- melt-quenched amorphous HfO2-ZrO2-SiO2 (18 mol% ZrO2 and 9 mol% SiO2, balance HfO2): r²SCAN with HSE06's shift (remark: a learned potential made the glass) calculated Tauc gap 5.497 eV, refractive index (633 nm) 2.040